Simulation summary

formula & case & method & remark & separation of cation layers 1 and 2 (layer 1 at the face with the higher vacuum level) [Å] & separation of cation layers 2 and 3 (layer 1 at the face with the higher vacuum level) [Å] & separation of cation layers 3 and 4 (layer 1 at the face with the higher vacuum level) [Å] & separation of cation layers 4 and 5 (layer 1 at the face with the higher vacuum level) [Å] & separation of cation layers 5 and 6 (layer 1 at the face with the higher vacuum level) [Å] & separation of cation layers 6 and 7 (layer 1 at the face with the higher vacuum level) [Å] \\
\hline
a free-standing (110) film of 8 cation layers cut from monoclinic (P21/c) Hf0.5Zr0.5O2 & Hf and Zr in alternate planes, with 5 H2O taken up on each face per 38 Å² cell & r2SCAN+rVV10 & not checked against measurements; some molecules are loosely bound and turn easily; sensitive to the arrangement of H & 1.542 & 2.085 & 1.536 & 2.096 & 1.537 & 2.076 \\